First-principles data

Ba5 O14 V5 (#164), N_{O} (2-fold site), 1 of 14 replaced; r2SCAN; lattice constant a 5.772 Å; lattice constant c 12.03 Å; mean distance from the doped site to its nearest neighbour 1.642 Å; change in volume per atom -0.048 %